Computed values

compound, symmetry, functional, result, experimental value
silver gallium oxide (AgGaO2), Pna2_1, r²SCAN, C44 21.5 GPa; C55 15.7 GPa; C66 6.5 GPa, -
fresnoite (Ba2TiSi2O8), -, r²SCAN, C11 197 GPa; C12 95.1 GPa; C13 50.3 GPa; C33 99.2 GPa; C44 25.6 GPa; C66 71.5 GPa, "C11 140 GPa (fresnoite, 298 K, constant electric field), C12 36 GPa (fresnoite, 298 K, constant electric field), C13 44 GPa (fresnoite, 298 K), C33 83 GPa (fresnoite, 298 K, constant electric field), C44 33 GPa (fresnoite, 298 K, constant electric field), C66 69.4 GPa (fresnoite, 298 K)"
Sr2V3O9, Cc, r²SCAN+U and HSE06, C46 -8.2 GPa, -
In2AsP, P-4m2, r²SCAN+rVV10 and r²SCAN, C11 114 GPa; C12 30.1 GPa; C13 52.1 GPa; C33 91.8 GPa; C44 41.5 GPa; C66 20.1 GPa, -
Sr3Mo2N6, Imm2, r²SCAN, C44 57.5 GPa; C55 68.8 GPa; C66 25.2 GPa, -
TlSbP2Se6, P2_1, r²SCAN+rVV10 and r²SCAN, C11 37.6 GPa; C12 15.9 GPa; C13 15.3 GPa; C22 24.0 GPa; C23 19.0 GPa; C33 33.0 GPa, -
Zn2SnSiN4, Pmn2_1, r²SCAN, C44 76.2 GPa; C55 79.8 GPa; C66 88.7 GPa, -
α-LiGaSiO4, -, r²SCAN, C15 0.6 GPa, -
Sr3Ga3Ge2SbO14, P321, r²SCAN, C11 154 GPa; C12 74.8 GPa; C13 77.2 GPa; C33 205 GPa; C44 52.0 GPa; C14 -6.7 GPa, -
Ag2ZnSnTe4, I-4, r²SCAN+rVV10 and r²SCAN, C11 59.7 GPa; C12 40.4 GPa; C13 40.7 GPa; C33 57.6 GPa; C44 21.0 GPa; C66 21.7 GPa, -
MgSnAsP, Cc, r²SCAN+rVV10 and r²SCAN, C11 99.0 GPa; C12 30.9 GPa; C13 49.3 GPa; C22 98.9 GPa; C23 49.4 GPa; C33 79.7 GPa, -
magnesium tantalate (MgTa2O6), Pmn2_1, r²SCAN, C44 93.5 GPa; C55 76.6 GPa; C66 70.7 GPa, -
sulvanite-type Cu3TaSe4, P-43m, r²SCAN, C11 80.0 GPa; C12 16.5 GPa; C44 20.3 GPa, -
MgCdSe2, Cm, r²SCAN+rVV10 and r²SCAN, C44 20.6 GPa; C55 16.7 GPa; C66 11.5 GPa; C15 2.5 GPa; C25 5.5 GPa; C35 -8.4 GPa, -
Bi10Mo3O24, C2, r²SCAN, C11 127 GPa; C12 36.5 GPa; C13 45.4 GPa; C22 104 GPa; C23 39.7 GPa; C33 89.1 GPa, -
La3WO6(BO3), P6_3, r²SCAN, C11 174 GPa; C12 64.9 GPa; C13 33.1 GPa; C33 109 GPa; C44 46.6 GPa, -
cristobalite-type phosphorus oxynitride, I2_12_12_1, r²SCAN, C11 135 GPa; C12 -33.5 GPa; C13 52.3 GPa; C22 145 GPa; C23 39.7 GPa; C33 162 GPa, -
genthelvite (Zn4Be3Si3O12S), -, r²SCAN, C11 203 GPa; C12 103 GPa; C44 66.5 GPa, -
NaLa(CO3)2, Pmc2_1, r²SCAN, C11 169 GPa; C12 29.2 GPa; C13 59.1 GPa; C22 131 GPa; C23 55.4 GPa; C33 105 GPa, -
MnSc2SnO6, R3, r²SCAN+U and HSE06, C11 297 GPa; C12 151 GPa; C13 113 GPa; C33 243 GPa; C44 71.3 GPa; C14 10.3 GPa, -
MgHgS2, Pmc2_1, r²SCAN, C44 15.4 GPa; C55 14.5 GPa; C66 16.3 GPa, -
Li2In2GeS6, Cc, r²SCAN, C46 -1.7 GPa, -
Mn2CrTaO6, R3, r²SCAN+U and HSE06, C15 -4.4 GPa, -
MgTi2O5, Cmc21, r²SCAN, C44 74.3 GPa; C55 103 GPa; C66 45.6 GPa, -
rhombohedral potassium iodate, -, r²SCAN, C11 53.0 GPa; C12 20.1 GPa; C13 18.7 GPa; C33 27.6 GPa; C44 19.0 GPa; C14 4.9 GPa, -
Ba5Sc6O14, Cmc21, r²SCAN, C44 27.8 GPa; C55 6.2 GPa; C66 13.7 GPa, -
CuCdGaS3, Cm, r²SCAN, C44 35.1 GPa; C55 31.4 GPa; C66 18.4 GPa; C15 -3.4 GPa; C25 -9.0 GPa; C35 14.1 GPa, -
h-yttrium indium oxide, -, r²SCAN, C11 230 GPa; C12 121 GPa; C13 115 GPa; C33 271 GPa; C44 71.6 GPa, -
Sr2AlVO5, Ima2, r²SCAN+U and HSE06, C44 75.1 GPa; C55 66.8 GPa; C66 74.8 GPa, -
Ca4Bi2Te, I-42d, r²SCAN+rVV10 and r²SCAN, C11 82.3 GPa; C12 19.3 GPa; C13 18.8 GPa; C33 76.8 GPa; C44 20.0 GPa; C66 22.4 GPa, -
Ca2ZnBiSb, Cmc2_1, r²SCAN+rVV10 and r²SCAN, C44 16.8 GPa; C55 32.9 GPa; C66 39.5 GPa, -
WMoTeSe3, P-6m2, r²SCAN+rVV10 and r²SCAN, C11 180 GPa; C12 40.3 GPa; C13 11.1 GPa; C33 47.2 GPa; C44 16.3 GPa, -